First-principles data

At the harmonic transition-state theory on r2SCAN+rVV10//rev-vdW-DF2 level, the reaction Rh(cod)(Cp)* → Rh(Cp)* + cod* on Rh(111) precovered with 7.6 CO per nm² (1.57 nm² cell, cod: 1,5-cyclooctadiene) (remark: the same calculation in rev-vdW-DF2 missed its lab check on clean surfaces' barriers; the barrier may be too high, as the path starts above the reactants' lowest state; any barrier to entering the layer is left out; DFT didn't follow the whole path; the slab's lower magnetic state isn't used; may be too fast, as any rise to the separated fragments isn't counted) shows a log10 of the probability of reaction per impinging gas molecule at 300 °C, provided the layer does not block it of -0.1.
According to harmonic transition-state theory on RPBE//rev-vdW-DF2, the reaction Al(N(CH3)2)3* → Al(N(CH3)2)2* + N(CH3)2* on Al/Sc-terminated Al3Sc(111) precovered with 5.4 I per nm² (2.03 nm² cell) (remark: any barrier to entering the layer is left out; may be too fast, as any rise to the separated fragments isn't counted) has a log10 of the probability of reaction per impinging gas molecule at 300 °C, provided the layer does not block it of -22.7.
At the harmonic transition-state theory on RPBE//rev-vdW-DF2 level, the reaction H2O* → OH* + H* on Ir(111) precovered with 3.1 acac per nm² (1.61 nm² cell, acac: acetylacetonate) (remark: the layer has a lower arrangement that the search missed; the barrier may be too high, as the path starts above the reactants' lowest state; counts from the reactant's rearranged layer; the top may be too high, as its layer is in a higher form than the reactant's; the search may have missed a lower arrangement of the layer; any barrier to entering the layer is left out) shows a log10 of the probability of reaction per impinging gas molecule at 300 °C, provided the layer does not block it of -9.8.
At the harmonic transition-state theory on optB88-vdW//rev-vdW-DF2 level, the decomposition of adsorbed Mo(C<sub>6</sub>H<sub>6</sub>)(CO)<sub>3</sub> to adsorbed Mo(C<sub>6</sub>H<sub>6</sub>)(CO)<sub>2</sub> and CO over the molybdenum (110) surface with 9.1 preadsorbed CO per square nanometer (1.75 nm² cell) (remark: the same calculation in rev-vdW-DF2 missed its lab check on clean surfaces' barriers; the barrier may be too high, as the path starts above the reactants' lowest state; any barrier to entering the layer is left out; may be too fast, as any rise to the separated fragments isn't counted) shows a log10 of the probability of reaction per impinging gas molecule at 300 °C, provided the layer does not block it of 0.0.
At the harmonic transition-state theory on RPBE//rev-vdW-DF2 level, the reaction HCHO* → HCO* + H* on Ru(0001) precovered with 2.9 CH2CHCH2 per nm² (1.02 nm² cell) (remark: any barrier to entering the layer is left out) shows a log10 of the probability of reaction per impinging gas molecule at 300 °C, provided the layer does not block it of -1.5.